Simulation summary

[r2SCAN] Rb2NaRhCl6 (10-10) in P-3m1, 6.0 Å thick film: specific surface energy = 0.13 J/m^2
[PBEsol] BaNiGa2 (001) in Cmcm, 3.5 Å thick film: specific surface energy = 1.08 J/m^2
[PBEsol] SrThCl6 (10-10) in R-3, 9.8 Å thick film: specific surface energy = 0.27 J/m^2
[PET-OMat-S (machine-learned potential)] LaPdIn (10-10) in P-62m, 19.7 Å thick film: specific surface energy = 0.91 J/m^2